First-principles data

1. rhombohedral zinc silicon nitride in R3m: r2SCAN volume per atom 10.5 Å³ per atom